Simulation summary

Within DFT-r2SCAN, Y5Zn2 (space group C2/c) is found to have a plasma energy ħω_p of 1.64 eV, a vF,rms of 2.11 ×10⁵ m/s, a bulk resistivity × electron mean free path of 40.9 ×10⁻¹⁶ Ω m², a plasma frequency along the direction where it is lowest of 1.42 eV, a Drude plasma energy (maximum over directions) of 2.00 eV and an electrical resistivity times electron mean free path (ρ·λ) for transport along the best axis of 28.0 ×10⁻¹⁶ Ω m². CaPd2Ag (space group P4/mmm) was studied in DFT-r2SCAN, where its plasma energy ħω_p equals 5.30 eV, its vF,rms equals 8.35 ×10⁵ m/s, its bulk resistivity × electron mean free path equals 15.5 ×10⁻¹⁶ Ω m², its plasma frequency along the direction where it is lowest equals 5.23 eV, its Drude plasma energy (maximum over directions) equals 5.33 eV and its electrical resistivity times electron mean free path (ρ·λ) for transport along the best axis equals 15.1 ×10⁻¹⁶ Ω m². Within DFT-r2SCAN, ordered Hf0.5Ti0.5Zn (space group Fm-3m) is found to have a plasma energy ħω_p of 1.82 eV, a vF,rms of 3.18 ×10⁵ m/s and a bulk resistivity × electron mean free path of 49.7 ×10⁻¹⁶ Ω m². Nb3Se4 (space group C2/m) was studied in DFT-r2SCAN, where its plasma energy ħω_p equals 1.13 eV, its vF,rms equals 2.09 ×10⁵ m/s, its bulk resistivity × electron mean free path equals 92.0 ×10⁻¹⁶ Ω m², its plasma frequency along the direction where it is lowest equals 0.60 eV, its Drude plasma energy (maximum over directions) equals 1.51 eV and its electrical resistivity times electron mean free path (ρ·λ) for transport along the best axis equals 55.7 ×10⁻¹⁶ Ω m². Within DFT-r2SCAN, Sc7Al (space group Fm-3m) is found to have a plasma energy ħω_p of 2.49 eV, a vF,rms of 2.69 ×10⁵ m/s and a bulk resistivity × electron mean free path of 22.0 ×10⁻¹⁶ Ω m². Within DFT-r2SCAN, Ca2Ag5Zn2Al (space group P4/mbm) is found to have a plasma energy ħω_p of 5.11 eV, a vF,rms of 7.37 ×10⁵ m/s, a bulk resistivity × electron mean free path of 15.5 ×10⁻¹⁶ Ω m², a plasma frequency along the direction where it is lowest of 4.00 eV, a Drude plasma energy (maximum over directions) of 6.82 eV and an electrical resistivity times electron mean free path (ρ·λ) for transport along the best axis of 9.84 ×10⁻¹⁶ Ω m². Within DFT-r2SCAN, V5IrPt4 (space group P4/mmm) is found to have a plasma energy ħω_p of 4.12 eV, a vF,rms of 3.83 ×10⁵ m/s, a bulk resistivity × electron mean free path of 12.1 ×10⁻¹⁶ Ω m², a plasma frequency along the direction where it is lowest of 3.42 eV, a Drude plasma energy (maximum over directions) of 4.42 eV and an electrical resistivity times electron mean free path (ρ·λ) for transport along the best axis of 10.3 ×10⁻¹⁶ Ω m². CaNi4Cu (space group P-6m2) was studied in DFT-r2SCAN, where its plasma energy ħω_p equals 4.01 eV, its vF,rms equals 3.54 ×10⁵ m/s, its bulk resistivity × electron mean free path equals 13.2 ×10⁻¹⁶ Ω m², its plasma frequency along the direction where it is lowest equals 3.95 eV, its Drude plasma energy (maximum over directions) equals 4.13 eV and its electrical resistivity times electron mean free path (ρ·λ) for transport along the best axis equals 12.8 ×10⁻¹⁶ Ω m². BaGd2Mn2O7 (space group P42/mnm) was studied in r2SCAN+U, where its plasma energy ħω_p equals 2.09 eV, its vF,rms equals 4.91 ×10⁵ m/s, its bulk resistivity × electron mean free path equals 58.6 ×10⁻¹⁶ Ω m², its plasma frequency along the direction where it is lowest equals 0.03 eV, its Drude plasma energy (maximum over directions) equals 2.57 eV and its electrical resistivity times electron mean free path (ρ·λ) for transport along the best axis equals 39.1 ×10⁻¹⁶ Ω m². Zr2Ag2Zn15 (space group R-3m) was studied in DFT-r2SCAN, where its plasma energy ħω_p equals 3.77 eV, its vF,rms equals 5.62 ×10⁵ m/s, its bulk resistivity × electron mean free path equals 20.5 ×10⁻¹⁶ Ω m², its plasma frequency along the direction where it is lowest equals 3.72 eV, its Drude plasma energy (maximum over directions) equals 3.86 eV and its electrical resistivity times electron mean free path (ρ·λ) for transport along the best axis equals 20.4 ×10⁻¹⁶ Ω m². Within DFT-r2SCAN, Pd6BiSb (space group Pmma) is found to have a plasma energy ħω_p of 3.79 eV, a vF,rms of 4.30 ×10⁵ m/s, a bulk resistivity × electron mean free path of 16.3 ×10⁻¹⁶ Ω m², a plasma frequency along the direction where it is lowest of 3.28 eV, a Drude plasma energy (maximum over directions) of 4.30 eV and an electrical resistivity times electron mean free path (ρ·λ) for transport along the best axis of 13.5 ×10⁻¹⁶ Ω m². WCr5Ir6 (space group P2/m) was studied in DFT-r2SCAN, where its plasma energy ħω_p equals 3.67 eV, its vF,rms equals 3.08 ×10⁵ m/s, its bulk resistivity × electron mean free path equals 13.8 ×10⁻¹⁶ Ω m², its plasma frequency along the direction where it is lowest equals 3.45 eV, its Drude plasma energy (maximum over directions) equals 3.82 eV and its electrical resistivity times electron mean free path (ρ·λ) for transport along the best axis equals 13.5 ×10⁻¹⁶ Ω m².